Calculated properties

| Formula | Symmetry | Case | Theory | Remark | Defect relaxation volume for q = 0 [Å3] |
|---|---|---|---|---|---|
| alpha-aluminium oxide | R-3c | beryllium atom occupying an aluminum lattice site (Be_Al), ground-state structure at each charge state q | DD-r²SCAN | not checked against measurements | 0.6 |